Compound	Symmetry	System	Functional	Remark	Result
InSc₂S	R-3m	(11-20) face, 5.3 Å film	MACE-MPA-0 (machine-learned potential)	-	surface formation energy 0.98 J/m^2
Nb₅Ta₄Hf	P4/mmm	-	v2-sregTM	-	electronic DOS in a window of about ±0.2 eV centered on the Fermi energy 1.477 states/eV per atom
Sn₂Ni₃CuAu	P1	neutral point defect Sn_Au, 35-atom cell	optB88-vdW	-	electronic DOS in a window of about ±0.4 eV centered on the Fermi energy 0.652 states/eV per atom
Mo₂W₂STe₇	P3m1	point defect Nb_W (next to 6 Te), 1 in 6	optPBE-vdW	doubtful: it includes the strain energy of another functional's geometry	substitution energy E_sub -1.06 eV